In₂AlB₃N₆ (P6̄) / rev-vdW-DF2 / volume 13 Å^3/atom
ZnIn₂GeO₆ (P6̄m2) / DFT-r2SCAN / volume 12 Å^3/atom
SiGe (Pmma) / GFN1-xTB (tight binding) / volume 23 Å^3/atom
FeTeSe (Pmn2₁), +1.5% uniaxial strain along [010] / DFT-PBE / volume 20 Å^3/atom